DFT results

Calculations on Ca3Pt3NiPd2Ge6 (F222, No. 22) with DFT (PBEsol) (remark: doubtful: the cell and its end members may not have kept one structure) yield a formation energy referenced to the I-4m2 phases of CaPtPdGe2 and CaPtNiGe2 of -6.042 meV atom⁻¹.